DFT results

When Ba5CaTe6 in C2/m is calculated with DFT-HSE06, the theoretical band gap is 2.27 eV.
When Cl3Li in P2_1/m is calculated with DFT-HSE06, the theoretical band gap is 3.53 eV.
We ran r2SCAN+rVV10 on Fr2NaSb in P6_3/mmc and found that its theoretical band gap is 0.47 eV.
When Rb3AcTa2O8 in P-3m1 is calculated with DFT-HSE06, the theoretical band gap is 5.54 eV.